Simulation summary

RPBE ΔSCF on r2SCAN+rVV10 geometries gives a surface Co atom (bonded to H and 9 Co; level with the adsorbate-free surface's top heavy atom; one of 4 alike) beside reacted H2Se (split into Se (on Co) and 2 × H (on Co)) on bare Co(0001) surface (coverage 1.19 × 10¹⁴ cm⁻²) (remark: its lab check passed, but had no case like this; its calibration, in a metal, may not carry over; other products may be lower; about the mean of a spin-split line) a core-level Co 2p3/2 binding energy (from the Fermi level, calibrated to one measured line) of 778.17 eV.